Computed values

- carbon at the coincidence-lattice interface of molybdenum (110) with the nitrogen-terminated (0001) face of WC-type TaN, area per solute 1.05 nm², supercell with 15:14 surface cells, rotation angle 0.4°, in-plane strains in TaN of 1.4% and -0.7%: r2SCAN meta-GGA (remark: this method missed its lab check; an idealized interface, with no sites tried inside the TaN; the fracture surfaces are metastable) solute-induced change in the work of separation per solute atom in the Rice-Wang model, solute on the Mo side after fracture (negative = embrittling) 0.10 eV, change in the Griffith work of interfacial separation due to the solute (solute on the Mo fracture surface) 0.02 J/m²
- manganese substituted for molybdenum at the (112)[11̄0] symmetrical tilt grain boundary in C11b-structured MoSi₂, one segregated atom for every 0.82 nm² of boundary: RPBE (remark: not checked against measurements) Rice-Wang change in work of separation per solute atom, solute at its most stable site on either fracture surface (negative if embrittling) -0.66 eV
- Mn solute atom at the [001] symmetric tilt Σ5 (310) grain boundary in face-centred cubic Rh, one segregated atom for every 0.91 nm² of boundary: DFT (PBEsol) (remark: only its sign in r2SCAN was checked against measurements) Rice-Wang change in work of separation per solute atom, solute left in its as-cleaved position (negative if embrittling) -0.07 eV
- interstitial H at the metastable form of the coincidence interface of RuAl(110) with O-terminated α-quartz SiO2(0001), area per solute 1.26 nm², supercell with 10:6 surface cells, rotation angle 0°, in-plane strains in SiO₂ of 1.1% and -1%: r2SCAN meta-GGA (remark: this method missed its lab check; an idealized interface, with no sites tried inside the SiO2; the partner has distorted; the clean interface may be only metastable; may not be fully relaxed; the host has moments that may be an artifact; the interface was relaxed in a higher electronic state; the conductor would break within itself first; the fracture surfaces are metastable; the bare oxygen-rich face may have a lower form) Rice-Wang strengthening energy per solute atom (positive = strengthening, negative = embrittling), solute remaining on the RuAl surface 0.14 eV, change in interfacial work of separation ΔW_sep per area, solute on the RuAl side after fracture 0.02 J/m²
- Zn-segregated Ru(0001)/3C-SiC(111) coincidence interface, Si-terminated, area per solute 0.76 nm², supercell with 4:3 surface cells, rotation angle 30°, in-plane strains in SiC of 1.4% and 1.4%: r2SCAN meta-GGA (remark: this method missed its lab check; an idealized interface, with no sites tried inside the SiC) solute-induced change in the work of separation per solute atom in the Rice-Wang model, solute on the Ru side after fracture (negative = embrittling) -0.60 eV, change in the Griffith work of interfacial separation due to the solute (solute on the Ru fracture surface) -0.13 J/m²
- interstitial C at the coherent interface of C54 TiSi2(001) with O-terminated α-quartz SiO2(0001), one solute atom per 0.59 nm², matched at 1:1 surface cells, rotated by 0.1°, SiO₂ strained by -2.9% and -3.4%, with a the shortest axis and c the longest: RPBE (remark: the same calculation in r2SCAN missed its lab check; an idealized interface, with no sites tried inside the SiO2; the conductor would break within itself first; the fracture surfaces are metastable; the bare oxygen-rich face may have a lower form) Rice-Wang strengthening energy per solute atom (positive = strengthening, negative = embrittling), solute remaining on the TiSi₂ surface -0.37 eV
- copper at the coincidence-lattice interface of iridium (111) with the (0001) face of β-phase Si₃N₄, area per solute 1.60 nm², supercell with 25:3 surface cells, rotation angle 30°, in-plane strains in Si₃N₄ of 3.2% and 3.2%: DFT (PBEsol) (remark: the same calculation in r2SCAN missed its lab check; an idealized interface, with no sites tried inside the Si3N4; includes a transfer of charge that parted faces wouldn't have) Rice-Wang strengthening energy per solute atom (positive = strengthening, negative = embrittling), solute remaining on the Si₃N₄ surface 1.06 eV
- boron at the coincidence-lattice interface of iridium (111) with the tantalum-terminated (0001) face of WC-type TaN, area per solute 1.02 nm², supercell with 16:13 surface cells, rotation angle 13.9°, in-plane strains in TaN of 2.7% and 2.7%: r2SCAN meta-GGA (remark: this method missed its lab check; an idealized interface, with no sites tried inside the TaN; the host has moments that may be an artifact; the conductor would break within itself first) solute-induced change in the work of separation per solute atom in the Rice-Wang model, solute on the Ir side after fracture (negative = embrittling) -0.36 eV, change in the Griffith work of interfacial separation due to the solute (solute on the Ir fracture surface) -0.06 J/m²
- S at the Mo(110)/TiN(001) coincidence interface, area per solute 0.84 nm², supercell with 12:10 surface cells, rotation angle 26.2°, in-plane strains in TiN of -1.9% and -4.1%: RPBE (remark: the same calculation in r2SCAN missed its lab check; an idealized interface, with no sites tried inside the TiN; the fracture surfaces are metastable) solute-induced change in the work of separation per solute atom in the Rice-Wang model, solute on the Mo side after fracture (negative = embrittling) -1.61 eV
- N at the Cu(111)/h-BN interface (coherent, 2 BN layers), area per solute 0.66 nm², supercell with 1:1 surface cells, rotation angle 0°, in-plane strains in BN of 0.7% and 0.7%: r²SCAN+rVV10 (remark: the same calculation in r2SCAN missed its lab check; an idealized interface, with no sites tried inside the BN; includes a transfer of charge that parted faces wouldn't have) Rice-Wang strengthening energy per solute atom (positive = strengthening, negative = embrittling), solute remaining on the BN surface 3.61 eV, change in interfacial work of separation ΔW_sep per area, solute on the BN side after fracture 0.88 J/m²
- Mn at the coincidence interface of Cu(111) with two sheets of graphene, one solute atom per 0.66 nm², matched at 12:13 surface cells, rotated by 16.1°, graphene strained by -1.5% and -1.5%: rev-vdW-DF2 (remark: the same calculation in r2SCAN missed its lab check; an idealized interface, with no sites tried inside the graphene) solute-induced change in the work of separation per solute atom in the Rice-Wang model, solute on the Cu side after fracture (negative = embrittling) -0.01 eV
- interstitial H at the coincidence interface of B20 CoSi(001) with Ti(0001), interfacial solute density of one atom per 1.15 nm², 6:15 surface cells in coincidence at 0°, titanium layer strained by 3.4% and -0.5%: RPBE (remark: the same calculation in r2SCAN missed its lab check; an idealized interface, with no sites tried inside the Ti; the partner has distorted; the interface was relaxed in a higher electronic state; the conductor would break within itself first) Rice-Wang strengthening energy per solute atom (positive = strengthening, negative = embrittling), solute remaining on the CoSi surface 0.44 eV
- Σ3 (111)[11̄0] symmetric tilt CSL boundary in CsCl-type NiAl with Ni substituted by Ti, one segregated atom for every 0.57 nm² of boundary: r2SCAN meta-GGA (remark: not checked against measurements) Rice-Wang change in work of separation per solute atom, solute at its most stable site on either fracture surface (negative if embrittling) -0.68 eV, areal change in separation energy caused by the solute, for the most favorable site on either fracture surface -0.19 J/m², ΔE_seg,surf vs substitutional site in bulk NiAl, most stable site on either fracture surface, negative if bound -1.38 eV
- chlorine at the coincidence-lattice interface of copper (111) with the nitrogen-terminated (0001) face of WC-type TaN, area per solute 0.66 nm², supercell with 4:3 surface cells, rotation angle 30°, in-plane strains in TaN of -0.6% and -0.6%: r2SCAN meta-GGA (remark: this method missed its lab check; an idealized interface, with no sites tried inside the TaN; the fracture surfaces are metastable; the host has moments that may be an artifact) solute-induced change in the work of separation per solute atom in the Rice-Wang model, solute on the Cu side after fracture (negative = embrittling) -3.57 eV, change in the Griffith work of interfacial separation due to the solute (solute on the Cu fracture surface) -0.86 J/m²
- Sn at the Σ17 (530)[001] symmetric tilt grain boundary in bcc Mo, one solute atom per 0.87 nm²: r2SCAN meta-GGA (remark: only its sign was checked against measurements) Rice-Wang change in work of separation per solute atom, solute left in its as-cleaved position (negative if embrittling) -1.46 eV, ΔW_sep per unit area, no solute redistribution after cleavage -0.27 J/m²
- interstitial C at the metastable form of the coincidence interface of Al3Sc(111) with N-terminated wurtzite AlN(000-1), area per solute 1.16 nm², supercell with 4:13 surface cells, rotation angle 13.9°, in-plane strains in AlN of 3.2% and 3.2%: RPBE (remark: the same calculation in r2SCAN missed its lab check; an idealized interface, with no sites tried inside the AlN; the clean interface may be only metastable; the conductor would break within itself first; the fracture surfaces are metastable) Rice-Wang strengthening energy per solute atom (positive = strengthening, negative = embrittling), solute remaining on the Al₃Sc surface 0.05 eV
- Cl-for-Al substitution at the coincidence-site-lattice interface of NiAl(110) with O-terminated α-quartz SiO₂(0001), area per solute 1.74 nm², supercell with 15:8 surface cells, rotation angle 30°, in-plane strains in SiO₂ of 2.9% and 0.8%: RPBE (remark: the same calculation in r2SCAN missed its lab check; an idealized interface, with no sites tried inside the SiO2; the partner has distorted; a lower, rearranged form isn't counted; the conductor would break within itself first; the fracture surfaces are metastable; the bare oxygen-rich face may have a lower form) Rice-Wang strengthening energy per solute atom (positive = strengthening, negative = embrittling), solute remaining on the NiAl surface -2.38 eV
- C at the [12̄10](202̄1) STGB in hcp Ru (tilt axis [12̄10], boundary plane (202̄1)), one segregated atom for every 0.72 nm² of boundary: r2SCAN meta-GGA (remark: only its sign was checked against measurements; the host has moments that may be an artifact) Rice-Wang change in work of separation per solute atom, solute at its most stable site on either fracture surface (negative if embrittling) -0.89 eV, areal change in separation energy caused by the solute, for the most favorable site on either fracture surface -0.20 J/m²
- C on the Si sublattice at the Σ3 (111)[11̄0] symmetric tilt GB of CaF2-type NiSi₂, one segregated atom for every 0.88 nm² of boundary: r2SCAN meta-GGA (remark: not checked against measurements) Rice-Wang change in work of separation per solute atom, solute at its most stable site on either fracture surface (negative if embrittling) -0.71 eV, areal change in separation energy caused by the solute, for the most favorable site on either fracture surface -0.13 J/m², ΔE_seg,surf vs substitutional site in bulk NiSi₂, most stable site on either fracture surface, negative if bound -0.76 eV
- copper at the coincidence-lattice interface of rhodium (111) with the (0001) face of β-phase Si₃N₄, area per solute 1.56 nm², supercell with 25:3 surface cells, rotation angle 30°, in-plane strains in Si₃N₄ of 2% and 2%: RPBE (remark: the same calculation in r2SCAN missed its lab check; an idealized interface, with no sites tried inside the Si3N4) solute-induced change in the work of separation per solute atom in the Rice-Wang model, solute on the Rh side after fracture (negative = embrittling) 0.17 eV
- S in place of Al at the NiAl(110) / 3C-SiC(111) (Si-terminated) coincidence interface, area per solute 1.16 nm², supercell with 10:14 surface cells, rotation angle 10.9°, in-plane strains in SiC of 1.4% and -0.6%: DFT (PBEsol) (remark: the same calculation in r2SCAN missed its lab check; an idealized interface, with no sites tried inside the SiC; includes a transfer of charge that parted faces wouldn't have) Rice-Wang strengthening energy per solute atom (positive = strengthening, negative = embrittling), solute remaining on the SiC surface -0.92 eV
- O-segregated Mo(110)/3C-SiC(111) coincidence interface, Si-terminated, area per solute 0.84 nm², supercell with 6:5 surface cells, rotation angle 19.5°, in-plane strains in SiC of 2.3% and 0.2%: RPBE (remark: the same calculation in r2SCAN missed its lab check; an idealized interface, with no sites tried inside the SiC) solute-induced change in the work of separation per solute atom in the Rice-Wang model, solute on the Mo side after fracture (negative = embrittling) -2.08 eV
- S substituting for Cu at the coincidence interface of Al-terminated θ-CuAl2(001) with two sheets of graphene, 1 solute per 1.08 nm², 3:20 surface-cell coincidence, twist 15°, graphene strain 3.5% and -0.4%: RPBE+D4 (remark: the same calculation in r2SCAN missed its lab check; an idealized interface, with no sites tried inside the graphene) Rice-Wang strengthening energy per solute atom (positive = strengthening, negative = embrittling), solute remaining on the CuAl₂ surface -0.26 eV
- interstitial O at the (211) twin boundary in C11b WSi2, one solute atom per 0.85 nm²: RPBE (remark: not checked against measurements) Rice-Wang change in work of separation per solute atom, solute left in its as-cleaved position (negative if embrittling) -2.30 eV